Computed values

We ran r²SCAN on Hf<sub>5</sub>Ge<sub>3</sub>N in P6<sub>3</sub>/mcm and found that its shear modulus is 105 GPa and its modulus of elasticity is 261 GPa.
We ran r2SCAN+rVV10 on Zr<sub>3</sub>ZnO in Cmcm and found that its shear modulus is 84 GPa and its modulus of elasticity is 211 GPa.
When Ga2TeS2 in I41md is calculated with r2SCAN+rVV10, the shear modulus is 24 GPa and the modulus of elasticity is 57 GPa.
We ran r2SCAN+D4 on SiTeS in P2<sub>1</sub>/c and found that its shear modulus is 11 GPa and its modulus of elasticity is 26 GPa.
We ran r²SCAN on HoPtGe<sub>2</sub> in Immm and found that its shear modulus is 57 GPa and its modulus of elasticity is 149 GPa.
When TlIn<sub>5</sub>S<sub>6</sub> in P2<sub>1</sub>/m is calculated with r²SCAN, the shear modulus is 19 GPa and the modulus of elasticity is 49 GPa.
When Ho4PtCu3 in Pm is calculated with r²SCAN, the shear modulus is 31 GPa and the modulus of elasticity is 82 GPa.
When Y<sub>3</sub>Pd<sub>2</sub>Si<sub>3</sub> in Cmcm is calculated with r²SCAN, the shear modulus is 62 GPa and the modulus of elasticity is 155 GPa.
When Sn3SiO8 in P3221 is calculated with r²SCAN, the shear modulus is 8 GPa and the modulus of elasticity is 22 GPa.
We ran r²SCAN on Hf4GeSi3 in P21/m and found that its shear modulus is 96 GPa and its modulus of elasticity is 238 GPa.
We ran r²SCAN on Ba<sub>2</sub>TbWO<sub>6</sub> in Fm-3m and found that its shear modulus is 70 GPa and its modulus of elasticity is 183 GPa.
We ran r²SCAN on Lu3PtAl3Ge2 in P-62m and found that its shear modulus is 66 GPa and its modulus of elasticity is 165 GPa.
When Ba2LaAg5S6 in C2/m is calculated with r²SCAN, the shear modulus is 23 GPa and the modulus of elasticity is 60 GPa.
We ran r²SCAN on EuAl2S4 in Fddd and found that its shear modulus is 27 GPa and its modulus of elasticity is 68 GPa.
We ran r2SCAN+rVV10 on 1T-zirconium disulfide and found that its shear modulus is 26 GPa and its modulus of elasticity is 63 GPa.
When Hf2AlSi in Amm2 is calculated with r²SCAN, the shear modulus is 79 GPa and the modulus of elasticity is 200 GPa.
When LiHg<sub>2</sub>GaS<sub>4</sub> in I-42m is calculated with r²SCAN, the shear modulus is 18 GPa and the modulus of elasticity is 49 GPa.
When Sc<sub>3</sub>CoC<sub>4</sub> in Immm is calculated with r²SCAN, the shear modulus is 132 GPa and the modulus of elasticity is 318 GPa.
We ran r²SCAN on Ca<sub>2</sub>LaN<sub>2</sub> in R-3m and found that its shear modulus is 17 GPa and its modulus of elasticity is 46 GPa.
When Sr<sub>3</sub>CaMn<sub>2</sub>FeO<sub>10</sub> in I4mm is calculated with r²SCAN, the shear modulus is 96 GPa and the modulus of elasticity is 240 GPa.
We ran r²SCAN on MnCoB in Fmmm and found that its shear modulus is 143 GPa and its modulus of elasticity is 346 GPa.
When CaPrCrO4 in Cmc21 is calculated with r2SCAN+U, the shear modulus is 85 GPa and the modulus of elasticity is 215 GPa.
We ran r2SCAN+U on monoclinic lutetium nickelate and found that its shear modulus is 92 GPa and its modulus of elasticity is 239 GPa.
When MgP<sub>4</sub> (magnesium tetraphosphide) in P2<sub>1</sub>/c is calculated with r²SCAN, the shear modulus is 42 GPa and the modulus of elasticity is 103 GPa.